r2SCAN ΔSCF on r2SCAN+rVV10 geometries gives a surface Al atom (bonded to F and 3 N; 1.7 Å below the adsorbate-free surface's top heavy atom; one of 2 alike) beside intact adsorbed ZrCl4 on AlN(0001) with 0.75 F per top-layer Al atom (adsorbate coverage of 1.00 per nm²) (remark: its lab check passed, but had no case like this; the slab has an unscreened polarization field; a bond of the surface opens) a relaxation contribution to the Al 2p3/2 chemical shift with respect to the substrate peak of 0.39 eV.